First-principles data

Task: estimate the rev-vdW-DF2//r2SCAN+rVV10 result for the reaction [C6H6N]* + WOCl4 → Cl* + [C6H6N]WOCl3 at a full inhibitor layer of aniline (bound by aniline → C6H6N* + ½ H2; 4.5 per nm²) on bare TiN(100) (1.78 nm² cell) (remark: not checked against measurements; from a constrained structure, not a true saddle; the top may be a constrained point on the way into the layer).
Answer: transition-state energy referenced to the reactants at infinite separation 1.13 eV

Q: What does HSE06-D3(BJ)//r2SCAN+rVV10 give for the reaction Hf(NMe2)4 → HfC8H24N4(H)* (in which the surface's O-H bond parts, with what it took from the surface in brackets; Hf(NMe2)4 = tetrakis(dimethylamido)hafnium) at a full inhibitor layer of 1-hexyne (bound by BuCCH + OH* → C6H9* + H2O; 5.0 per nm²) on a-HfO<sub>2</sub> (6.7 OH/nm²) (1.19 nm² cell) (remark: not checked against measurements; a higher saddle may lie on the way; an unconfirmed saddle; one patch of a glass that a learned potential made; the inhibitors move aside, over an unknown barrier)?
A: The transition-state energy referenced to the reactants at infinite separation is 2.22 eV and the E<sub>TS</sub> − E<sub>IS</sub>, with the adsorbed state as initial state (IS) is 3.00 eV.

Task: estimate the rev-vdW-DF2//r2SCAN+rVV10 result for HfCl4 adsorbed on a full inhibitor layer of phenol (bound by phenol → C6H5O* + ½ H2; 4.7 per nm²), less one molecule per cell, on clean (111) surface of copper (1.48 nm² cell) (remark: not checked against measurements; the inhibitors move aside, over an unknown barrier).
Answer: adsorption energy of the intact molecule, negative when bound -0.44 eV

Task: estimate the transition-state theory on HSE06-D3(BJ)//r2SCAN+rVV10 result for tricarbonyl(trimethylenemethane)ruthenium adsorbed on a full inhibitor layer of (dimethylamino)trimethylsilane (bound by SiMe3(NMe2) + H* → SiC3H9* + C2H7N; 2.5 per nm²) on α-cristobalite SiO2(101) with 4.9 single silanols per nm² (1.63 nm² cell, gas at 10 Pa) (remark: not checked against measurements; with estimated vibrations).
Answer: log10 of the equilibrium fractional coverage by the intact molecule at 250 °C, ignoring reactions -9.5

Q: What does transition-state theory on r2SCAN+rVV10 give for the reaction [C8H17S]* + Ru(tmm)(CO)3 → [C8H17S]Ru(tmm)(CO)2* + CO (Ru(tmm)(CO)3 = tricarbonyl(trimethylenemethane)ruthenium) at a full inhibitor layer of 1-octanethiol (bound by OctSH → C8H17S* + ½ H2; 5.7 per nm²), less one molecule per cell, on clean (0001) surface of ruthenium (1.57 nm² cell, gas at 10 Pa) (remark: not checked against measurements; from a constrained structure, not a true saddle; the reference layer relaxed to a lower form; the top may be a constrained point on the way into the layer; with estimated vibrations)?
A: The log10(ν / s⁻¹) of the reaction out of the adsorbed state at 250 °C is 12.1 and the decadic logarithm of the rate coefficient in s⁻¹ for reaction out of the adsorbed state at 250 °C is -0.5.

Task: estimate the transition-state theory on ωB97M-V//r2SCAN+rVV10 result for the reaction MoO2Br* + H2 → MoHOBr(OH)* on amorphous Ta<sub>2</sub>O<sub>5</sub> with 4.7 OH per nm² plus the O-MoO<sub>2</sub>Br* groups left by O-H* + MoO<sub>2</sub>Br<sub>2</sub> → O-MoO<sub>2</sub>Br* + HBr (1.27 nm² cell, gas at 10 Pa) (remark: not checked against measurements; one patch of a glass that a learned potential made; the precursor's own reaction is doubtful; the product can fall back, so it assumes a further step that takes 1 s; the reference surface relaxed to a lower form; the slab has a lower form; with estimated vibrations).
Answer: log10 of the net rate per site in s⁻¹ at 150 °C, ignoring competing reactions -17.2, log10 of the net rate per site in s⁻¹ at 250 °C, ignoring competing reactions -15.9, log10 of the net rate per site in s⁻¹ at 350 °C, ignoring competing reactions -15.2 and log10 of the net rate per site in s⁻¹ at 450 °C, ignoring competing reactions -14.8

Q: What does transition-state theory on optB88-vdW//r2SCAN+rVV10 give for the reaction Si-H* + HfCp(NMe2)3 → Si-Hf(C5H5)(NMe2)2* + HNMe2 (HfCp(NMe2)3 = (cyclopentadienyl)tris(dimethylamido)hafnium) on Si-H/NH-terminated β-Si<sub>3</sub>N<sub>4</sub>(0001) (6.0 and 6.0 nm⁻², respectively) (1.50 nm² cell, gas at 10 Pa) (remark: r2SCAN+rVV10 missed its lab check on sticking probabilities; a lower path may exist; with estimated vibrations)?
A: The log10 of the net rate per site in s⁻¹ at 150 °C, ignoring competing reactions is -19.3, the log10 of the net rate per site in s⁻¹ at 250 °C, ignoring competing reactions is -16.7, the log10 of the net rate per site in s⁻¹ at 350 °C, ignoring competing reactions is -14.9 and the log10 of the net rate per site in s⁻¹ at 450 °C, ignoring competing reactions is -13.6.

Q: What does transition-state theory on optB88-vdW//r2SCAN+rVV10 give for tetraisopropoxohafnium adsorbed on a full inhibitor layer of aniline (bound by aniline → C6H6N* + ½ H2; 2.7 per nm²), less one molecule per cell, on clean (110) surface of tungsten (1.48 nm² cell) (remark: not checked against measurements; with estimated vibrations)?
A: The Arrhenius parameter E<sub>a</sub> of molecular desorption at 250 °C is 1.43 eV, the log10 k<sub>des</sub> (k<sub>des</sub> in s⁻¹) for desorption of the intact molecule at 150 °C is 5.6, the log10 k<sub>des</sub> (k<sub>des</sub> in s⁻¹) for desorption of the intact molecule at 250 °C is 8.8 and the log10 k<sub>des</sub> (k<sub>des</sub> in s⁻¹) for desorption of the intact molecule at 350 °C is 11.0.

Q: What does HSE06-D3(BJ)//r2SCAN+rVV10 give for HfCl4 adsorbed on a full inhibitor layer of pyridine (bound by pyridine → C5H4N* + H*; 2.0 per nm²) on native oxide of molybdenum, modeled as amorphous MoO<sub>3</sub> with 4.1 OH per nm² (1.46 nm² cell) (remark: not checked against measurements; its electronic state is in doubt; one patch of a glass that a learned potential made)?
A: The adsorption energy of the intact molecule, negative when bound is -2.21 eV.

Task: estimate the ωB97M-V//r2SCAN+rVV10 result for HfCl4 adsorbed on a full inhibitor layer of trimethoxy(propyl)silane (bound by Si(nPr)(OMe)3 + H* → SiC5H13O2* + CH4O; 2.0 per nm²), less one molecule per cell, on W native oxide, modeled as a-WO<sub>3</sub> with 4.1 OH/nm² (1.46 nm² cell) (remark: not checked against measurements; one patch of a glass that a learned potential made).
Answer: adsorption energy of the intact molecule, negative when bound -1.73 eV

Task: estimate the rev-vdW-DF2//r2SCAN+rVV10 result for MoCl5 adsorbed on a full inhibitor layer of (dimethylamino)trimethylsilane (bound by SiMe3(NMe2) + H* → SiC3H9* + C2H7N; 3.3 per nm²), less one molecule per cell, on Si<sub>0.5</sub>Ge<sub>0.5</sub>(100) surface with each dimer's Si bearing OH and its Ge bearing H, on alternate sides of the dimer row (1.22 nm² cell) (remark: not checked against measurements; an electron may have moved between the precursor and the surface; one random arrangement of the alloy).
Answer: adsorption energy of the intact molecule, negative when bound -1.00 eV

Q: What does transition-state theory on ωB97M-V//r2SCAN+rVV10 give for the reaction AsH3 → AsH2* + H* on Ge(100)-(2×1) with two H per dimer, one on each dimer atom (1.28 nm² cell, gas at 10 Pa) (remark: r2SCAN+rVV10 missed its lab check on sticking probabilities; the product can fall back, so it assumes a further step that takes 1 s; with estimated vibrations)?
A: The log10 of the net rate per site in s⁻¹ at 150 °C, ignoring competing reactions is -24.0, the log10 of the net rate per site in s⁻¹ at 250 °C, ignoring competing reactions is -19.1, the log10 of the net rate per site in s⁻¹ at 350 °C, ignoring competing reactions is -15.8 and the log10 of the net rate per site in s⁻¹ at 450 °C, ignoring competing reactions is -14.6.

Task: estimate the transition-state theory on optB88-vdW//r2SCAN+rVV10 (no better than guessing on published processes) result for the initial uptake of tetrakis(ethylmethylamido)hafnium with no inhibitor on bare Cu(111) versus 4H-SiC(0001), with one OH on each top Si atom (precursor at 10 Pa) (remark: r2SCAN+rVV10 missed its lab check on sticking probabilities; first steps on ideal surfaces, not a film's selectivity; this approach missed its lab check on selectivity; uptake on Cu(111) may be too high).
Answer: log₁₀(r(Cu(111))/r(hydroxylated SiC)), T = 150 °C 0.0, log₁₀(r(Cu(111))/r(hydroxylated SiC)), T = 250 °C 0.0 and log₁₀(r(Cu(111))/r(hydroxylated SiC)), T = 350 °C 0.1

Q: What does r2SCAN+rVV10 give for the reaction MoCl5 → MoCl4* + Cl* at a full inhibitor layer of acetylacetone (enol) (bound by Hacac + OH* → C5H7O2* + H2O; 2.5 per nm²), less one molecule per cell, on disordered RuO2 layer on Ru(0001), with 3.8 OH per nm² (a model of ruthenium's native oxide) (1.57 nm² cell) (remark: one patch of a glass that a learned potential made)?
A: The Mo–Cl distance of the forming or breaking bond in the activated complex is 3.12 Å and the Cl–Ru distance of the forming or breaking bond in the activated complex is 2.38 Å.

Task: estimate the r2SCAN+rVV10 result for the reaction C7H18NO3Si* + H* → C7H19NO3Si at a full inhibitor layer of (3-aminopropyl)triethoxysilane (bound by APTES + H* → SiC7H18NO2* + C2H6O; 0.9 per nm²) on a-Al<sub>2</sub>O<sub>3</sub> (7.2 OH/nm²) (1.11 nm² cell) (remark: one patch of a glass that a learned potential made; the slab has a lower form).
Answer: d<sub>TS</sub>(H–O) of the bond formed in the reaction 1.12 Å, O–H separation at the saddle point for the bond that breaks 1.30 Å, N–Al separation at the saddle point for the bond that breaks 2.06 Å, O–Al separation at the saddle point for the bond that breaks 2.15 Å, lower bound for the imaginary normal-mode frequency of the first-order saddle point 266 1/cm and ZPE contribution to the barrier height -0.10 eV

Task: estimate the ωB97M-V//r2SCAN+rVV10 result for the reaction MoO2Cl2 → MoO2Cl* + Cl* on hexagonal La<sub>2</sub>O<sub>3</sub>(0001) surface with a hydroxyl density of 10.0 OH/nm² (1.20 nm² cell) (remark: r2SCAN+rVV10 missed its lab check on barriers; a higher saddle may lie on the way; an unconfirmed saddle; includes a surface proton's move; other bonds change too; the slab has a lower form; the surface has many forms, and lower ones may exist).
Answer: E<sub>TS</sub> − E<sub>IS</sub>, with the adsorbed state as initial state (IS) 0.11 eV